With r2SCAN+rVV10, we obtain for trigonal Sn3S2Te4 (space group P3m1) a volume per atom of 29.3 Å^3/atom.
Calculations on monoclinic Co2Pt2Cu3 (space group C2/m) ((001)-plane biaxial strain: -0.75%) with GGA-PBEsol yield a volume per atom of 12.3 Å^3/atom.
Calculations on hexagonal BS (space group P6_3mc) with r²SCAN (remark: doubtful: it includes the strain energy of another functional's geometry) yield an energy difference ΔE with respect to the R-3m phase of 963.6 meV per atom.
With GGA-PBEsol, we obtain for rhombohedral PtBi2SnO6 (space group R3) (constrained to the PtIn2SnO6 lattice) an average DOS within approximately ±0.2 eV of the Fermi level of 0.348 states/eV per atom.
Calculations on orthorhombic Mn5Co6Cd (space group Cmmm) with BEEF-vdW yield a net magnetic moment μ of 1.61 μ_B/atom.
With HISS+SOC, we obtain for tetragonal InAsS4 (space group I-4) a volume per atom of 26.3 Å^3/atom.
Calculations on tetragonal Nb2Rh3 (space group I4/mmm) with r²SCAN yield an average DOS within approximately ±0.2 eV of the Fermi level of 0.747 states/eV per atom.
Calculations on a 2D slab of ZnIn2O4 with HSE06+D3(BJ) yield a computed bandgap energy of 0.00 eV.
With SevenNet-l3i5 (machine-learned potential), we obtain for orthorhombic BaRu2Ge2 (space group Fddd) (at 3 gigapascals) a volume per atom of 21.3 Å^3/atom.
With r2SCAN+SOC, we obtain for rhombohedral TaMoSi2 (space group R-3m) an average DOS within approximately ±0.2 eV of the Fermi level of 0.820 states/eV per atom and a ⟨v_F⟩ of 3.880 10⁵ m/s.
With PET-OMAD-S (machine-learned potential), we obtain for In2Al4As5Sb (space group P3m1) a Hill shear modulus of 28.77 GPa, a polycrystalline Young's modulus (Hill) of 74.22 GPa, a C11 of 102.6 GPa, a C12 of 39.28 GPa, a C13 of 33.27 GPa and a C33 of 112.9 GPa.
With SevenNet-0 (machine-learned potential), we obtain for monoclinic CuSeO3 (space group P2_1/m) a lowest optical-branch frequency at the BZ center (negative for an imaginary mode) of -458.9 cm⁻¹.
With GGA-PBEsol, we obtain for Ta4FeCu3 (space group Pmmm) a density of 13.92 g cm⁻³, a nearest-neighbor distance averaged over all atoms of 2.626 Å, an a of 3.076 Å, a cell parameter along the b axis of 4.354 Å, a c-axis lattice parameter of 8.643 Å and a Ta-site bond distance averaged over the first neighbor shell of 2.804 Å.
Calculations on rhombohedral Al5NAs2Sb2 (space group R3m) with r2SCAN+D4 yield an average DOS within approximately ±0.2 eV of the Fermi level of 0.091 states/eV per atom.
Calculations on orthorhombic ordered ZnSe0.125Te0.875 (space group Pmm2) with LDA (remark: doubtful: it includes the strain energy of another functional's geometry) yield a formation energy of -0.41 eV/atom.
With v2-sregTM, we obtain for Ni2InCuSn4 (space group P-3m1) (on the lattice of Ni2PdCuSn4) an average DOS within approximately ±0.2 eV of the Fermi level of 0.384 states/eV per atom.
With HISS, we obtain for tetragonal Hf3Ga2 (space group P4/mbm) ((001)-plane biaxial strain: +3%) a computed bandgap energy of 0.00 eV.
With GGA-PBEsol, we obtain for trigonal AgPtB (space group P-3m1) a volume per atom of 13.0 Å^3/atom.
With GGA-PBEsol, we obtain for orthorhombic PdFeCo6 (space group Cmmm) a bulk elastic modulus of 227 GPa.
With EAM (force field), we obtain for tetragonal PtPd3Ni4 (space group I4/mmm) (remark: without LO-TO splitting) an ω_max(Γ) of 256 cm⁻¹.
With EAM (force field), we obtain for tetragonal Co2Pd2Fe (space group I4mm) a bulk elastic modulus of 181 GPa.
With SOGGA, we obtain for tetragonal TiCo2 (space group I4_1/amd) (remark: doubtful: it includes the strain energy of another functional's geometry) a formation energy of -0.34 eV/atom.
With vdW-DF-cx, we obtain for monoclinic Sr2IrO4 (space group P2/m) (remark: doubtful: it includes the strain energy of another functional's geometry) a formation energy of -2.08 eV/atom.
Calculations on hexagonal Hf3Ni3Ge2Si (space group P-62m) with r²SCAN yield a volume per atom of 14.9 Å^3/atom.